First-principles data

DD-r²SCANH with spin-orbit coupling run on double perovskite tricalcium tungstate finished: Eg^dir − Eg (DD-r2SCANH) = 0.17 eV
r2SCAN run on SeSn₃Ti₅ (space group P6₃/mcm) finished: electrical resistivity due to phonon scattering at room temperature in the direction of highest conductivity, calculated with r²SCAN = 48.15 μΩ-cm, resistivity ratio of the least conductive to the most conductive direction at the r2SCAN level = 1.8, Ziman resistivity ρe-ph at T = 77 K (r²SCAN) = 9.83 μΩ-cm, r2SCAN relative temperature coefficient of the electron-phonon resistivity, d(ln ρ)/dT, at room temperature = 0.369 % per K, r2SCAN Drude scattering time τ at room temperature = 15.0 fs, r2SCAN plasma frequency = 2.18 eV